{"compound": "NH₂/H-terminated Si(100)-(2×1) (one of each per dimer, all NH₂ on the same side of the dimer row)", "system": "band of the wag of NH2 bonded to Si (mixed with the Si-N stretch of NH2 bonded to Si; 3 modes per cell) at the reacting site before the step N-H* + SiMe3(NMe2) → N-SiMe3* + HNMe2, 1.2 nm² cell", "method": "PBEsol", "remark": "not checked against measurements; less sure, as it couples to atoms that were held; rough, from few k-points", "per-cell infrared absorption intensity summed over x and y in the surface plane [km/mol]": 600}
{"compound": "(0001)-oriented β-Si₃N₄ with 6.0 NH₂ and 6.0 NH surface species per nm²", "system": "band of the N-H stretch of hydrogen-bonded NH bonded to two Si (one mode per cell) at the reacting site after the step N-H* + SiMe3Cl → N-SiMe3* + HCl, 1.5 nm² cell", "method": "rev-vdW-DF2", "remark": "not checked against measurements; the product may have lower forms", "IR intensity per cell with the field normal to the surface [km/mol]": 63}
{"compound": "a-SiO₂ (4.1 OH/nm²)", "system": "band of the Si-O stretch of OH bonded to Si (mixed with the motion of the slab's own bonds; bend of OH bonded to Si; the higher in wavenumber of 2 such; one mode per cell) at the reacting site after the step O-H* + O-SiH3* → (O)2SiH2* + H2 (earlier: SiH3(NiPr2) binds at O-H and loses NiPr2 as HNiPr2), 1.5 nm² cell", "method": "PBEsol", "remark": "not checked against measurements; one small patch, and a learned potential made the glass; the product may have lower forms; rough, from few k-points", "per-cell infrared absorption intensity summed over x and y in the surface plane [km/mol]": 100}
{"compound": "OH/H-terminated Ge(100)-(2×1) (one of each per dimer, all OH on the same side of the dimer row)", "system": "band of the Mo-O stretch of O bonded to Ge and Mo (mixed with the Ge-O stretch of O bonded to Ge and Mo; one mode per cell) at the reacting site after the step O-H* + MoO2Cl2 → O-MoO2Cl* + HCl, 1.3 nm² cell", "method": "PBEsol", "remark": "not checked against measurements; the product may have lower forms", "IR intensity per cell with the field normal to the surface [km/mol]": 59}
{"compound": "surface-hydroxylated α-Al₂O₃(0001) with bridge-bonded OH at an areal density of 15.3 nm⁻²", "system": "band of the rock of CH3 bonded to O (6 modes per cell) at the reacting site after the step O-H* + Hf(OMe)4 → O-Hf(OMe)3* + MeOH, 1.4 nm² cell", "method": "PBEsol", "remark": "not checked against measurements; the product may have lower forms; rough, from few k-points", "per-cell infrared absorption intensity summed over x and y in the surface plane [km/mol]": 180}
{"compound": "OH-covered monoclinic HfO₂(1̄11) (2.3 terminal OH nm⁻², 2.3 bridging OH nm⁻²)", "system": "band of the Hf-Cl stretch of Cl bonded to Hf (mixed with the skeletal bend at Hf bonded to three Cl and three O; skeletal bend at Hf bonded to Cl and six O; one mode per cell) at the reacting site after the step O-H* + HfCl4 → O-HfCl3* + HCl, 1.3 nm² cell", "method": "PBEsol", "remark": "not checked against measurements; the product may have lower forms; less sure, as it couples to atoms that were held; rough, from few k-points", "per-cell infrared absorption intensity summed over x and y in the surface plane [km/mol]": 38}
{"compound": "bare Ru(0001)", "system": "band of the in-plane vibration of H bonded to three Ru (2 modes per cell) at the reacting site before the step Br* + H* → HBr (earlier: HBr dissociates at a bond to H), 1.0 nm² cell", "method": "r2SCAN+rVV10", "remark": "not checked against measurements", "IR intensity per cell with the field normal to the surface [km/mol]": 0.0}
{"compound": "clean AlAs(110)", "system": "band of the rock of CH3 bonded to C (mixed with the C-C stretch of CH3 bonded to C; the 3rd highest in wavenumber of 3 such; 3 modes per cell) at the reacting site after the step AsH2C(CH3)3(g) → AsHC(CH3)3* + H* (at two bonded surface atoms (bare Al and bare As)), 1.4 nm² cell", "method": "rev-vdW-DF2", "remark": "not checked against measurements; the product may have lower forms", "IR intensity per cell with the field normal to the surface [km/mol]": 0.5}